At the r2SCAN meta-GGA level, Ca<sub>5</sub>P<sub>3</sub>F in P6<sub>3</sub>/mcm, No. 193 shows a theoretical density of 2.71 g/cm3. According to r2SCAN+rVV10, Ba<sub>2</sub>MgCu<sub>2</sub> in R-3m, No. 166 (remark: elastically unstable) has a theoretical density of 4.22 g/cm3. At the r2SCAN meta-GGA level, Ba<sub>2</sub>HoTaO<sub>6</sub> in I4/m, No. 87 shows a theoretical density of 7.94 g/cm3. According to r2SCAN meta-GGA, Sr<sub>2</sub>ZnTeS<sub>5</sub> in Cmc2<sub>1</sub>, No. 36 has a theoretical density of 4.08 g/cm3. At the r2SCAN meta-GGA level, La3Sn5 in Cmcm shows a theoretical density of 7.13 g/cm3. At the r2SCAN meta-GGA level, TaNiRuRh in Pmmm shows a theoretical density of 13.4 g/cm3. At the r2SCAN meta-GGA level, ordered Ba<sub>0.05</sub>Sr<sub>0.75</sub>Ca<sub>0.2</sub> in P4/mmm, No. 123 shows a theoretical density of 2.45 g/cm3. At the r2SCAN meta-GGA level, Fe<sub>2</sub>NiZn in P4mm, No. 99 shows a theoretical density of 8.25 g/cm3. At the r2SCAN meta-GGA level, BaAg<sub>7</sub>F<sub>12</sub> in Im-3, No. 204 shows a theoretical density of 6.04 g/cm3. At the r2SCAN meta-GGA level, Au<sub>5</sub>Ge in Cmmm, No. 65 (remark: elastically unstable) shows a theoretical density of 16.3 g/cm3. At the r2SCAN+rVV10 level, SbTe3 in Pmmm (remark: elastically unstable) shows a theoretical density of 6.68 g/cm3. According to r2SCAN+rVV10, AlCr<sub>3</sub>VTe<sub>8</sub> in R3m, No. 160 has a theoretical density of 5.96 g/cm3. At the r2SCAN meta-GGA level, Ba3LaRu2O9 in P63/mmc shows a theoretical density of 6.40 g/cm3. At the r2SCAN meta-GGA level, K4NpO2(SO4)2Cl in P2/c shows a theoretical density of 3.40 g/cm3. At the r2SCAN+U level, LiV<sub>6</sub>O<sub>13</sub> in C2/m, No. 12 shows a theoretical density of 3.84 g/cm3. According to r2SCAN meta-GGA, Ca10VO4(PO4)5F2 in Pm has a theoretical density of 3.22 g/cm3. At the r2SCAN+U level, Sr<sub>4</sub>Ti<sub>3</sub>VO<sub>12</sub> in I4/mmm, No. 139 shows a theoretical density of 5.17 g/cm3. In experiments on ScF3 (R-3c), the density is 2.62 g/cm³. According to r2SCAN meta-GGA, rhombohedral ScF<sub>3</sub> in R-3c, No. 167 has a theoretical density of 2.66 g/cm3. At the r2SCAN meta-GGA level, TiCrRhGa in F-43m, No. 216 (remark: elastically unstable) shows a theoretical density of 7.82 g/cm3. According to r2SCAN meta-GGA, GaSb<sub>4</sub>F<sub>13</sub> in I-4, No. 82 has a theoretical density of 4.61 g/cm3. According to r2SCAN meta-GGA, SrLa6In5 in Immm has a theoretical density of 6.39 g/cm3. According to r2SCAN meta-GGA, K3FeO2 in P41212 has a theoretical density of 2.56 g/cm3. At the r2SCAN+rVV10 level, Ag<sub>4</sub>Te<sub>3</sub>Se<sub>2</sub> in C2/m, No. 12 shows a theoretical density of 6.75 g/cm3. At the r2SCAN meta-GGA level, La<sub>6</sub>BiO<sub>12</sub> in R-3, No. 148 shows a theoretical density of 6.51 g/cm3.